First-principles data

DFT-r2SCAN predicts that the (100) surface plane of Hf3ZrTi2N6 (space group C2/m) (film thickness 4.7 Å) has a surface energy per unit area of 3.13 J m-2.
PET-OMAD-S (machine-learned potential) predicts that the (100) surface plane of HgLiTe (space group Pnma) (film thickness 11.8 Å) (remark: doubtful: the cells may differ in a second way, such as a distortion that only some of them made, so their differences needn't come from the stated change) has a surface energy per unit area of 0.29 J m-2.
PBE+SOC predicts that the (001) surface plane of rock salt lead monotelluride (space group Fm-3m) (film thickness 19.7 Å) (remark: doubtful: it includes the strain energy of another functional's geometry) has a surface energy per unit area of 0.14 J m-2.
PET-OMAD-S (machine-learned potential) predicts that the (11-20) surface plane of AlBN2 (space group P3m1) (film thickness 8.6 Å) has a surface energy per unit area of 0.99 J m-2.
PET-MAD-S 1.6 (machine-learned potential) gives the (110) surface plane of Hf2TaNbC4 (space group P4/mmm) (film thickness 6.8 Å) a surface energy per unit area of 1.73 J m-2.
DFT (LDA) predicts that the (11-20) surface plane of AlGaP2 (space group P3m1) (film thickness 3.9 Å) (remark: doubtful: it includes the strain energy of another functional's geometry) has a surface energy per unit area of 0.80 J m-2.
PET-OMat-S (machine-learned potential) predicts that the (110) surface plane of zinc blende aluminium arsenide (film thickness 14.2 Å) has a surface energy per unit area of 0.71 J m-2.
MS2 gives the (010) surface of PtPdGeSi (space group Pmc21) (12.2 Å film) (remark: doubtful: it includes the strain energy of another functional's geometry) a surface energy per unit area of 1.82 J m-2.